DFT results

Crystal & Symmetry & System & experiment & Theory & Result \\
\hline
MgHgBr4 & - & sheet & - & HSE03 & computed smallest direct gap 3.100 eV \\
ordered Sc$_{0.5}$In$_{0.5}$N & R$\bar{3}$m, #166 & - & - & MACE-MPA-0+D3(BJ) (machine-learned potential) & elastic constant C44 93.09 GPa \\
CrMnPt2Cd2 & Pm & - & - & PET-OMat-S (machine-learned potential) & shear modulus (Hill average) 15.63 GPa; Young's modulus (Hill average) 44.73 GPa; Poisson's ratio (Hill average) 0.431; longitudinal speed of sound in a polycrystal 3.696 km/s; transverse speed of sound in a polycrystal 1.289 km/s; elastic Debye temperature 157.5 K \\
fluorite-type NbH$_{2}$ & - & - & - & DFT-PBE & density of states within about 0.2 eV of the Fermi level 0.336 states/eV per atom; mean Fermi velocity 5.366 10⁵ m/s; shear modulus (Hill average) 82.16 GPa; Young's modulus (Hill average) 214.1 GPa; elastic constant C11 276.6 GPa; elastic constant C12 133.0 GPa \\
LaAsIn$_{2}$O$_{6}$ & P$\bar{3}$m1, #164 & - & - & WC & mean electron effective mass 1.02 electron masses \\
CdZn3S4 & P3m1 & +6.75% shear strain between [0001] and [11-20] & - & MACE-MPA-0 (machine-learned potential) & energy relative to the unstrained cell 6.429 meV/atom; shear stress 1.405 GPa \\
rock-salt BaSe & Fm$\bar{3}$m, #225 & - & smallest direct gap 3.66 eV (NaCl type, single crystal, 2 K, direct gap at X point) & GW (G₀W₀@PBE) & computed smallest direct gap 3.431 eV \\
orthorhombic CuMgO2 & #31 & - & - & DFT-HSE06 & largest spin moment on one atom 0.774 μB \\